DFT results

formula, symmetry, theory, result, lab value
Zn2AlSiPSe4, I-4, r2SCAN, density 4.36 g/cm³; energy above competing phases 21 meV/atom; cohesive energy 3.48 eV/atom, -
MgZr₂TiN₄, R3̄m, MS2, density 5.86 g/cm³; states at Fermi level 0.24 per eV per atom, -
ZnAlON, R32, r2SCAN, density 3.81 g/cm³; energy above competing phases 93 meV/atom; cohesive energy 4.78 eV/atom, -
Sc₄SeS₂, R3̄m, r2SCAN, density 3.87 g/cm³; energy above competing phases 33 meV/atom; cohesive energy 5.23 eV/atom; states at Fermi level 0.46 per eV per atom, -
Mn₂Os₃Si, I4/mmm, r2SCAN, density 14.98 g/cm³; energy above competing phases 5 meV/atom; cohesive energy 6.12 eV/atom; states at Fermi level 0.37 per eV per atom, -
PbHfO3, R-3c, r2SCAN, density 10.35 g/cm³; energy above competing phases 30 meV/atom; cohesive energy 6.29 eV/atom, -
In₂(CN₂)₃, P3̄1m, r2SCAN, density 3.82 g/cm³; energy above competing phases 103 meV/atom; cohesive energy 5.07 eV/atom, -
YScSb, P4/nmm, r²SCAN+rVV10, density 5.56 g/cm³; energy above competing phases -51 meV/atom; cohesive energy 4.81 eV/atom; states at Fermi level 0.63 per eV per atom, -
NbPt, P4/mmm, r2SCAN, density 14.80 g/cm³; cohesive energy 6.77 eV/atom; states at Fermi level 0.561 per eV per atom, -
ZrZnIn, P6₃/mmc, r2SCAN, density 7.72 g/cm³; energy above competing phases 29 meV/atom; cohesive energy 3.54 eV/atom; states at Fermi level 0.33 per eV per atom, -
HgCdTe2, I-42m, r²SCAN+rVV10, density 6.84 g/cm³; energy above competing phases 55 meV/atom; cohesive energy 2.05 eV/atom, -
Pb₂Ir₂O₇ pyrochlore, -, r2SCAN, density 11.16 g/cm³; energy above competing phases -25 meV/atom; cohesive energy 4.72 eV/atom, -
Cu₄TiS₄, P4̄3m, r²SCAN+rVV10, density 4.68 g/cm³; energy above competing phases 8 meV/atom; cohesive energy 4.46 eV/atom, -
GeBr₂, Pnma, r²SCAN+rVV10, density 3.92 g/cm³; energy above competing phases 8 meV/atom; cohesive energy 2.90 eV/atom, -
BiBAsO3(BO3), P213, r2SCAN, density 5.24 g/cm³; energy above competing phases 101 meV/atom; cohesive energy 5.33 eV/atom, -
Tl4Sr8InNb10ReO40, P4/m, r2SCAN, density 5.99 g/cm³; energy above competing phases 32 meV/atom; cohesive energy 6.07 eV/atom, -
Ge28Sb3, R3m, r²SCAN+rVV10, density 5.45 g/cm³; energy above competing phases 46 meV/atom; cohesive energy 3.89 eV/atom; states at Fermi level 0.11 per eV per atom, -
Hf₂ZrC₃, P3̄m1, r2SCAN, density 10.56 g/cm³; energy above competing phases 3 meV/atom; cohesive energy 7.93 eV/atom; states at Fermi level 0.12 per eV per atom, -
AlTiO3, C2, r²SCAN+U, density 3.79 g/cm³, -
monoclinic NiP₂, -, r2SCAN, density 4.55 g/cm³; energy above competing phases 20 meV/atom; cohesive energy 4.22 eV/atom, density = 4.576 g/cm³ (x-ray)
zinc-blende AlP, -, r2SCAN, density 2.34 g/cm³; energy above competing phases -587 meV/atom; cohesive energy 4.23 eV/atom, "density = 2.424 g/cm³ (zincblende, calculated from crystal structure), cohesive energy = 197.6 kcal/mol, or 4.284 eV per atom (atomization energy per formula unit)"
Be₂Al₅Si₂As₉, C2, r2SCAN, density 3.85 g/cm³; energy above competing phases 34 meV/atom; cohesive energy 3.82 eV/atom, -
SrMn₂O₈, Fddd, r²SCAN+U, density 3.65 g/cm³; energy above competing phases 242 meV/atom, -
AlV(P₂O₇)₂, P1̄, r²SCAN+rVV10, density 2.95 g/cm³; energy above competing phases 28 meV/atom; cohesive energy 5.64 eV/atom, -
Sr₅Ta₆O₂₀, P2₁, r²SCAN+rVV10, density 7.19 g/cm³; energy above competing phases 20 meV/atom; cohesive energy 7.11 eV/atom, -
ScHfGe, I4/mmm, r2SCAN, density 8.07 g/cm³; energy above competing phases 117 meV/atom; cohesive energy 5.44 eV/atom; states at Fermi level 1.06 per eV per atom, -
K₂NaMoO₅, Pbcm, r²SCAN+U, density 2.97 g/cm³; energy above competing phases 133 meV/atom, -
Lu4Pd2N, Fd-3m, r2SCAN, density 11.43 g/cm³; energy above competing phases 41 meV/atom; cohesive energy 5.40 eV/atom; states at Fermi level 0.20 per eV per atom, -
Nb₅Si₄, Pnma, r2SCAN, density 6.74 g/cm³; energy above competing phases 39 meV/atom; cohesive energy 6.28 eV/atom; states at Fermi level 0.54 per eV per atom, -
KRh6As4, P-6m2, LDA, density 9.57 g/cm³; states at Fermi level 0.44 per eV per atom, -
LaPt4Hg, F-43m, LDA, density 17.18 g/cm³; energy above competing phases -82 meV/atom; states at Fermi level 0.29 per eV per atom, -
Ba₃Ru₄Ga₁₂, P4/mmm, r2SCAN, density 6.19 g/cm³; cohesive energy 3.89 eV/atom; states at Fermi level 0.441 per eV per atom, -